{"compound": "a-HfO2 (F coverage: 6.7 nm⁻²)", "system": "reaction Ru(tmm)(CO)3 → Ru(tmm)(CO)2* + CO (Ru(tmm)(CO)3 = tricarbonyl(trimethylenemethane)ruthenium) at a full inhibitor layer of butanethiol (bound by BuSH + F* → C4H9S* + HF; 4.2 per nm²), lateral cell area: 1.19 nm²", "method": "r²SCAN+rVV10", "remark": "a surface atom is drawn up, over an unknown barrier; an unconfirmed saddle; one patch of a glass that a learned potential made; the slab has a lower form", "TS bond length of the reacting Ru–F pair [angstrom]": 2.91, "TS bond length of the reacting Ru–C pair [angstrom]": 3.06}